Calculated properties

Compound & Space group & Functional & Result \\
\hline
Hf2TiCu2Zn5 & P4/mbm & r²SCAN & mean net atomic charge of Hf from Bader analysis 1.44 e; mean net atomic charge of Ti from Bader analysis 1.10 e; mean net atomic charge of Cu from Bader analysis -0.78 e; mean net atomic charge of Zn from Bader analysis -0.49 e \\
Nb13V3 & Amm2 & r²SCAN & mean net atomic charge of Nb from Bader analysis -0.04 e; mean net atomic charge of V from Bader analysis 0.18 e \\
CsBa2SnS4Cl & P2_1/c & r²SCAN+rVV10 & mean net atomic charge of Cs from Bader analysis 0.81 e; mean net atomic charge of Ba from Bader analysis 1.54 e; mean net atomic charge of Sn from Bader analysis 1.56 e; mean net atomic charge of S from Bader analysis -1.15 e; mean net atomic charge of Cl from Bader analysis -0.84 e \\
Sr2CaO3 & P-3m1 & r²SCAN & mean net atomic charge of Sr from Bader analysis 1.52 e; mean net atomic charge of Ca from Bader analysis 1.54 e; mean net atomic charge of O from Bader analysis -1.53 e \\